DFT results

* In2Se2.778O0.222 (space group P61), random alloy: hybrid DFT (HSE06) calculated band-gap energy 1.81 eV
* Ga0.75Al1.25O3 (space group R-3c, No. 167), random solid solution: hybrid DFT (HSE06) calculated band-gap energy 6.35 eV
* Ca0.875Y0.125VO3 (space group Pnma, No. 62), random solid solution: hybrid DFT (HSE06) calculated band-gap energy 1.01 eV
* clinopyroxene CaZnGe2O6 (space group C2/c): DFT (r2SCAN) calculated band-gap energy 3.29 eV